Task: estimate the PBE result for Sn3SiO8 (Immm).
Answer: frequency of the lowest Γ-point optical mode (negative values denote imaginary frequencies) 100.8 cm-1

Q: What does SevenNet-0 (machine-learned potential) give for Co2NiIn intermetallic (I4/mmm, no. 139)?
A: The frequency of the lowest Γ-point optical mode (negative values denote imaginary frequencies) is 64.40 cm-1.

Q: What does PBEsol give for SnSiO4 (R-3m)?
A: The frequency of the lowest Γ-point optical mode (negative values denote imaginary frequencies) is -131.4 cm-1.

Q: What does PBEsol give for the sodium magnesium aluminum sulfide NaMgAlS3 (C2/c, no. 15)?
A: The frequency of the lowest Γ-point optical mode (negative values denote imaginary frequencies) is -166.2 cm-1.

Task: estimate the PET-OMat-S (machine-learned potential) result for the titanium tantalum carbide TiTa5C6 (P-3m1, no. 164).
Answer: frequency of the lowest Γ-point optical mode (negative values denote imaginary frequencies) 70.24 cm-1

Q: What does LDA give for tetragonal SrTiO3 (I4/mcm) (-1% biaxial strain in the (001) plane)?
A: The frequency of the lowest Γ-point optical mode (negative values denote imaginary frequencies) is 57.37 cm-1.

Task: estimate the PET-MAD-S 1.6 (machine-learned potential) result for ZnB4Sn (Pmmm, no. 47) (remark: doubtful: it relaxed to a cell whose proportions differ from the given one's by over 8%).
Answer: frequency of the lowest Γ-point optical mode (negative values denote imaginary frequencies) -54.06 cm-1

Task: estimate the PBE result for the rubidium nickel telluride Rb2NiTe2 (Immm, no. 71) (sheared by +4.5% between the [100] and [010] axes).
Answer: frequency of the lowest Γ-point optical mode (negative values denote imaginary frequencies) 37.28 cm-1

Q: What does MACE-MPA-0 (machine-learned potential) give for MgCuSSe (P3m1, no. 156)?
A: The frequency of the lowest Γ-point optical mode (negative values denote imaginary frequencies) is 57.64 cm-1.

Q: What does PET-OMAD-S (machine-learned potential) give for NiAl7 intermetallic (I4/mmm, no. 139) (under biaxial strain of +1.2% in the (001) plane)?
A: The frequency of the lowest Γ-point optical mode (negative values denote imaginary frequencies) is 68.56 cm-1.

Q: What does PBEsol give for the barium calcium titanium oxide BaCaTi2O6 (Fm-3m, no. 225) (cell parameters taken from BaSrTi2O6)?
A: The frequency of the lowest Γ-point optical mode (negative values denote imaginary frequencies) is -164.8 cm-1, the mean high-frequency relative permittivity is 6.597, the n_∞ (orientational average) is 2.568 and the extraordinary minus ordinary refractive index is 0.000.

Task: estimate the PBE+D3(BJ) result for the tungsten molybdenum sulfide WMoS4 (P-6m2, no. 187) (-2% uniaxial strain parallel to [11-20]).
Answer: frequency of the lowest Γ-point optical mode (negative values denote imaginary frequencies) 33.51 cm-1